Simulation summary

crystal, symmetry, method, shear modulus (Hill average) [GPa], Young's modulus (Hill average) [GPa], Poisson's ratio (Hill average), longitudinal speed of sound in a polycrystal [km/s], transverse speed of sound in a polycrystal [km/s], elastic Debye temperature [K]
V4WCr3N4, Amm2, MACE-MPA-0 (machine-learned potential), 84.58, 214.1, 0.266, 5.697, 3.219, 492.1